First-principles data

Task: estimate the r²SCAN result for rock-salt scandium monosulphide [Fm3̄m].
Answer: electrons' mean free path at 300 K 2.592 nm

Q: What does PBEsol give for hafnium mononitride [Fm3̄m] (lattice fixed to that of HfC)?
A: The electrons' mean free path at 300 K is 4.500 nm.